Simulation summary

## O atom in an interstitial site of the asymmetric 77° (9 -5 -4 -3)/(-3 8 -5 -7) GB in hcp Ru, site ranked 110 of 116 by stability with a machine-learned interatomic potential (1 = most stable), 1.09 solute atoms/nm²
GGA-PBEsol results
remark: not checked against measurements
segregation energy vs. lowest-energy bulk site in Ru (E_seg < 0: bound): -0.07 eV